Computed values

AgCNO [Cmcm] was studied in r2SCAN+rVV10, where its total (electronic + ionic) dielectric constant equals 8.8.
Within HSE06, Tl2SrF4 [I4/mmm] is found to have a total (electronic + ionic) dielectric constant of 9.1.
Within r2SCAN, strontium carbodiimide (SrCN$_2$) [I4/mcm, tetragonal] is found to have a total (electronic + ionic) dielectric constant of 10.5.
bismuth thiobromide (BiSBr) [C2/m, monoclinic] was studied in r2SCAN+rVV10, where its total (electronic + ionic) dielectric constant equals 34.9.
PbGeS$_2$ [Pmc2$_1$, orthorhombic] was studied in r2SCAN+rVV10, where its total (electronic + ionic) dielectric constant equals 35.2.
Within r2SCAN, TiGeO$_4$ [P2$_1$2$_1$2, orthorhombic] is found to have a total (electronic + ionic) dielectric constant of 29.8.
Within r2SCAN, BaTiO3 [C2221] is found to have a total (electronic + ionic) dielectric constant of 129.0. In experiments on BaTiO3 (P4mm), the static permittivity is 1700 (ceramic, 298 K).
Li2CuAlSb2 [P-4m2] was studied in HSE06, where its total (electronic + ionic) dielectric constant equals 18.6.
wolframite-type zinc molybdenum oxide was studied in LDA, where its total (electronic + ionic) dielectric constant equals 20.1. In the lab, ZnMoO4 (P-1) shows a static permittivity of 8.67 (ceramic, microwave frequency).
Within r2SCAN+rVV10, KI$_2$O$_5$F [Cm, monoclinic] is found to have a total (electronic + ionic) dielectric constant of 10.9.
Rb2SiSb2 [Ibam] was studied in r2SCAN+rVV10, where its total (electronic + ionic) dielectric constant equals 9.7.
Within r2SCAN+D4, Sc3AsO6 [I213] is found to have a total (electronic + ionic) dielectric constant of 18.2.
Pb3(CN2)S2 [Cmc21] was studied in r2SCAN+rVV10, where its total (electronic + ionic) dielectric constant equals 61.6.
Na$_2$AuSb [Cmcm, orthorhombic] was studied in r2SCAN+rVV10, where its total (electronic + ionic) dielectric constant equals 20.8.
Within r2SCAN+rVV10, PbBrCl3 [P21/m] is found to have a total (electronic + ionic) dielectric constant of 34.6.
NaSbO3 [Fd-3m] was studied in r2SCAN, where its total (electronic + ionic) dielectric constant equals 10.0.
Within r2SCAN+rVV10, K3V(O2)4 [I-42m] is found to have a total (electronic + ionic) dielectric constant of 8.3.
CsRb$_2$Ta(O$_2$)$_4$ [I-42m, tetragonal] was studied in r2SCAN, where its total (electronic + ionic) dielectric constant equals 9.5.
Within r2SCAN, calcium metaborate (CaB$_2$O$_4$) [Pbcn, orthorhombic] is found to have a total (electronic + ionic) dielectric constant of 7.3.
calcium magnesium nitride (CaMg$_2$N$_2$) [P-3m1, trigonal] was studied in r2SCAN, where its total (electronic + ionic) dielectric constant equals 15.7.
Within r2SCAN, KNaPdTe$_2$ [Cmc2$_1$, orthorhombic] is found to have a total (electronic + ionic) dielectric constant of 12.0.
La5Sc3O12 [P-1] was studied in r2SCAN, where its total (electronic + ionic) dielectric constant equals 44.7.
Ca$_2$MgP$_2$ [Pnma, orthorhombic] was studied in r2SCAN+rVV10, where its total (electronic + ionic) dielectric constant equals 15.0.
Within r2SCAN, Na$_6$As$_2$S$_7$ [R3, rhombohedral] is found to have a total (electronic + ionic) dielectric constant of 9.4.
LiScSe$_2$ [I4$_1$/amd, tetragonal] was studied in r2SCAN, where its total (electronic + ionic) dielectric constant equals 25.7.
TaPtTl [F-43m, cubic] was studied in r2SCAN, where its total (electronic + ionic) dielectric constant equals 26.9.
CsCuSe$_4$ [P2$_1$2$_1$2$_1$, orthorhombic] was studied in r2SCAN+rVV10, where its total (electronic + ionic) dielectric constant equals 9.1.
Within r2SCAN+D4, YTeBr [Pmmn, orthorhombic] is found to have a total (electronic + ionic) dielectric constant of 11.3.
Li$_2$Be$_2$O$_3$ [C2/m, monoclinic] was studied in r2SCAN, where its total (electronic + ionic) dielectric constant equals 9.0.
Li$_4$(BH$_4$)Cl$_3$ [P31c, trigonal] was studied in r2SCAN, where its total (electronic + ionic) dielectric constant equals 5.6.
Within r2SCAN, Na4GeO4 [P-1] is found to have a total (electronic + ionic) dielectric constant of 6.3.
Within r2SCAN+rVV10, Ca2CuAlC2 [Ibam] is found to have a total (electronic + ionic) dielectric constant of 31.0.